Al2NiRh (P4/mmm) | r2SCAN | mean Bader charge (Ni) -1.37 e | mean Bader charge (Rh) -2.59 e | mean Bader charge (Al) 1.98 e
BiSc6Se3 (P2_1/m) | r2SCAN | mean Bader charge (Bi) -2.04 e | mean Bader charge (Sc) 1.22 e | mean Bader charge (Se) -1.76 e
RbIn4 (I4/mmm) | r2SCAN | mean Bader charge (Rb) 0.72 e | mean Bader charge (In) -0.18 e
CsKHgF6 (P3m1) | r2SCAN | mean Bader charge (Cs) 0.95 e | mean Bader charge (K) 0.93 e | mean Bader charge (Hg) 1.78 e | mean Bader charge (F) -0.61 e
P2Pd2Sr (P4/mmm) | r2SCAN | mean Bader charge (Sr) 1.42 e | mean Bader charge (Pd) -0.20 e | mean Bader charge (P) -0.51 e
CdCl6IrK (P312) | r²SCAN+rVV10 | mean Bader charge (K) 0.87 e | mean Bader charge (Cd) 1.20 e | mean Bader charge (Ir) 1.08 e | mean Bader charge (Cl) -0.53 e
Ni6GeSi (P4/mmm) | r2SCAN | mean Bader charge (Ni) -0.10 e | mean Bader charge (Ge) 0.15 e | mean Bader charge (Si) 0.42 e
CrFeSi2Y (I-4m2) | r2SCAN | mean Bader charge (Y) 1.69 e | mean Bader charge (Cr) 0.46 e | mean Bader charge (Fe) -0.18 e | mean Bader charge (Si) -0.99 e
Cs3N3Tc (C2/m) | r²SCAN+rVV10 | mean Bader charge (Cs) 0.76 e | mean Bader charge (Tc) 1.64 e | mean Bader charge (N) -1.31 e
VMo3Ga2C2 (P3m1) | r2SCAN | mean Bader charge (V) 1.24 e | mean Bader charge (Mo) 0.83 e | mean Bader charge (Ga) -0.32 e | mean Bader charge (C) -1.54 e
AsOsSe (P2_1/c) | r2SCAN | mean Bader charge (Os) 0.19 e | mean Bader charge (As) 0.09 e | mean Bader charge (Se) -0.27 e
NaLi3Pa4O12 (Im-3) | r2SCAN | mean Bader charge (Na) 0.90 e | mean Bader charge (Li) 0.92 e | mean Bader charge (Pa) 2.97 e | mean Bader charge (O) -1.29 e
CuGa2LaPd2 (Cmmm) | r2SCAN | mean Bader charge (La) 1.55 e | mean Bader charge (Pd) -0.77 e | mean Bader charge (Cu) -0.26 e | mean Bader charge (Ga) 0.13 e
Ag2InMg (P6_3/mmc) | r2SCAN | mean Bader charge (Mg) 1.55 e | mean Bader charge (Ag) -0.83 e | mean Bader charge (In) 0.12 e
Ca3Ga3Zn2 (Cmcm) | r2SCAN | mean Bader charge (Ca) 1.34 e | mean Bader charge (Zn) -0.57 e | mean Bader charge (Ga) -0.97 e
AsCa2O7P (Cm) | r2SCAN | mean Bader charge (Ca) 1.66 e | mean Bader charge (As) 2.90 e | mean Bader charge (P) 3.88 e | mean Bader charge (O) -1.44 e
Ag3PdY4 (P4/mmm) | r2SCAN | mean Bader charge (Y) 1.61 e | mean Bader charge (Pd) -1.79 e | mean Bader charge (Ag) -1.55 e
Au2CaCuIn3Y2 (Amm2) | r2SCAN | mean Bader charge (Ca) 1.38 e | mean Bader charge (Y) 1.71 e | mean Bader charge (Cu) -0.74 e | mean Bader charge (Au) -1.66 e | mean Bader charge (In) -0.25 e
Al3Au4Mg2 (Cmce) | r2SCAN | mean Bader charge (Mg) 1.62 e | mean Bader charge (Au) -2.15 e | mean Bader charge (Al) 1.79 e
O6Sb2W (Aea2) | r2SCAN | mean Bader charge (W) 3.14 e | mean Bader charge (Sb) 2.02 e | mean Bader charge (O) -1.20 e
Au4Sc2Si4Y (Immm) | r2SCAN | mean Bader charge (Y) 1.70 e | mean Bader charge (Sc) 1.60 e | mean Bader charge (Au) -1.06 e | mean Bader charge (Si) -0.17 e
AuGa4Te7 (Pmn2_1) | r²SCAN+rVV10 | mean Bader charge (Au) -0.24 e | mean Bader charge (Ga) 0.66 e | mean Bader charge (Te) -0.34 e
CsNdO12P4 (P2_1) | r2SCAN | mean Bader charge (Cs) 0.93 e | mean Bader charge (Nd) 2.43 e | mean Bader charge (P) 3.87 e | mean Bader charge (O) -1.57 e
AgCa3In3Si2 (P-62m) | r2SCAN | mean Bader charge (Ca) 1.36 e | mean Bader charge (Ag) -0.92 e | mean Bader charge (In) -0.13 e | mean Bader charge (Si) -1.39 e
Cl4NbOTl (Pbca) | r²SCAN+rVV10 | mean Bader charge (Tl) 0.81 e | mean Bader charge (Nb) 2.60 e | mean Bader charge (O) -1.04 e | mean Bader charge (Cl) -0.59 e
SiVY (P4/nmm) | r2SCAN | mean Bader charge (Y) 1.45 e | mean Bader charge (V) 0.60 e | mean Bader charge (Si) -2.05 e
RhSi3Zr (Cmmm) | r2SCAN | mean Bader charge (Zr) 1.64 e | mean Bader charge (Rh) -2.13 e | mean Bader charge (Si) 0.16 e
CrNi2Rh (Pmm2) | r2SCAN | mean Bader charge (Cr) 0.84 e | mean Bader charge (Ni) -0.13 e | mean Bader charge (Rh) -0.57 e
Chevrel-phase Mo6Se8Sn | r2SCAN | mean Bader charge (Sn) 1.06 e | mean Bader charge (Mo) 0.84 e | mean Bader charge (Se) -0.76 e
MgRhTi (P4/nmm) | r2SCAN | mean Bader charge (Mg) 1.42 e | mean Bader charge (Ti) 0.98 e | mean Bader charge (Rh) -2.39 e
Al3CuGd2Si2Y (Amm2) | r2SCAN | mean Bader charge (Gd) 1.36 e | mean Bader charge (Y) 1.56 e | mean Bader charge (Cu) -1.64 e | mean Bader charge (Al) 0.56 e | mean Bader charge (Si) -2.16 e
AgMg6Zn (I4/mmm) | r2SCAN | mean Bader charge (Mg) 0.71 e | mean Bader charge (Ag) -2.39 e | mean Bader charge (Zn) -1.87 e